DFT results

When a surface Zr atom (bonded to 6 O and H, and to Si of the adsorbate; 1.3 Å below the adsorbate-free surface's top heavy atom) beside reacted Si2H6 (split into SiH3 (on O) and SiH3 (on Zr)) on clean (1̄11) face of ZrO₂ in the monoclinic phase (adsorption density 0.75 nm⁻²) is calculated with r²SCAN ΔSCF on r²SCAN+rVV10 geometries (remark: its lab check passed, but had no case like this; other products may be lower; less sure for a transition metal in a compound), the ΔBE_initial(Zr 3d5/2) vs. substrate peak is 0.05 eV.